Simulation summary

formula	symmetry	theory	remark	result
CaMn₈O₁₆	Pc, #7	r²SCAN+U	the magnetic order is undecided	net spin moment 0.00 μB per atom
Cu₂NiWO₅	P2₁/m, #11	r²SCAN+U	-	enthalpy of formation -1.33 eV/atom